{"compound": "the reaction SiHCl3* → SiCl3* + H* on Rh(100)", "method": "RPBE//rev-vdW-DF2", "remark": "it probably has a faster way to split; the saddle is mainly another motion than the bond's breaking; the reactant is unbound in this method, so this means little; the top lies below the separated reactants or products", "activation barrier relative to the adsorbed reactant [eV]": -0.20}
{"compound": "reaction Ru(dmbd)(CO)3* → Ru(CH3C(CH)C(CH2)CH3)(CO)3* + H* on Ru(10-15) precovered with 11.8 H per nm²", "system": "1.69 nm² cell, dmbd: 2,3-dimethylbutadiene", "method": "RPBE//rev-vdW-DF2", "remark": "an adsorbed state may be short-lived; it may split as it lands; the reactant is unbound in this method, so this means little", "activation barrier relative to the adsorbed reactant [eV]": 0.96}
{"compound": "Ir(hfac)(CO)2* → Ir(CF3C(O)CC(CF3)O)(CO)2* + H* on Ir(211) at 2.2 B per nm² precoverage", "system": "1.82 nm² cell, hfac: hexafluoroacetylacetonate", "method": "optB88-vdW//rev-vdW-DF2", "remark": "the same calculation in rev-vdW-DF2 missed its lab check on clean surfaces' barriers", "activation barrier relative to the adsorbed reactant [eV]": 1.31, "transition-state energy referenced to the vapor-phase reactant [eV]": -2.10}
{"compound": "surface reaction CH2CCHNH* → CH2CCHN* + H* over θ-CuAl2(101) (Al/Cu termination)", "method": "rev-vdW-DF2", "remark": "this method missed its lab check", "activation barrier relative to the adsorbed reactant [eV]": 1.93}
{"compound": "MoO2Br2* dissociation to MoOBr2* + O* on C2H5/Mo(110) with 3.6 C2H5 species/nm²", "system": "in-plane cell area 1.12 nm²", "method": "rev-vdW-DF2", "remark": "this method missed its lab check on clean surfaces' barriers; the layer rearranges into a higher form than its reference, and a lower one may exist", "activation barrier relative to the adsorbed reactant [eV]": 0.11}